DFT results

Crystal; Space group; System; Method; Net moment [μB/atom]
CrSn7Ge2O20; C2/m; -; PBE+U; 0.07
Sr3CdIrO6; R-3c; +0.8% isotropic strain within the (0001) plane; LDA; 0.07